First-principles data

Formula & Symmetry & Case & Theory & Remark & Result \\
\hline
barium gallium aluminum selenide (BaGaAlSe4) & P4/nbm, No. 125 & under biaxial strain of -1.5% in the (001) plane & r2SCAN+D3(BJ)-ATM+SOC & - & atomic volume 28.0 Å3/atom \\
intermetallic LaPdBi2 & P4/nmm, No. 129 & - & r²SCAN & without LO-TO splitting & highest-frequency Γ mode without LO–TO splitting 135 cm^-1 \\
Na2HfI6 & R-3 & - & rVV10 & - & elastic tensor component C13 8.52 GPa; elastic tensor component C33 24.42 GPa; elastic tensor component C44 7.55 GPa; polycrystalline Poisson's ratio ν (Hill average) 0.275 \\
In2Al2P3As & P-4m2 & +1.5% uniaxial strain along [110] & GFN1-xTB (tight binding) & - & strain energy 0.880 meV per atom; uniaxial stress (tension positive) 0.812 GPa \\
Pt3Ag2Cu & P-3m1 & -2% uniaxial strain along [11-20] & PET-MAD-S 1.6 (machine-learned potential) & without LO-TO splitting & highest-frequency Γ mode without LO–TO splitting 234 cm^-1 \\
HfIrCo4 & F-43m & - & HSE06 & - & net magnetization 1.30 μB/atom \\
intermetallic HfPtAu2 & P4/mmm, No. 123 & - & HSE12s & - & calculated energy gap 0.00 eV \\
Ba2RuZnO6 & Fm-3m & - & PBEsol & not the ground state & density of states N(E) averaged over approximately EF ± 0.2 eV 0.518 states/eV per atom; spin polarisation of the electronic states near the Fermi level 86.78 %; largest local spin magnetic moment μ_spin 1.024 μ_B \\
dicesium plutonium hexachloride (Cs2PuCl6) & P-3m1, No. 164 & +2.4% biaxial strain in (11-20), no Poisson relaxation & PBE0 & - & calculated energy gap 3.85 eV \\
Cu2HgSnTeSe3 & Cm & - & HISS & - & electron effective mass 0.08 m_e \\
PbBiO2F & P2_1/m, No. 11 & - & PBEsol & - & E_f -1.55 eV/atom \\
MgYNO & P4/mmm, No. 123 & - & LDA & - & atomic volume 12.1 Å3/atom \\
NbWSi2C4 & P3m1, No. 156 & - & MS-PBEl & - & E_f 0.17 eV/atom \\
cesium sodium cadmium telluride (CsNaCdTe2) & I-4m2, No. 119 & - & PBEsol & - & Debye temperature ΘD from the average sound velocity 146.6 K \\
intermetallic Zr3Pd2Zn & P4mm, No. 99 & - & MGGAC & - & density of states N(E) averaged over approximately EF ± 0.2 eV 0.779 states/eV per atom \\
barium titanium vanadium oxide (BaTiV2O8) & P-3m1, No. 164 & - & PBEsol & - & B0 76 GPa \\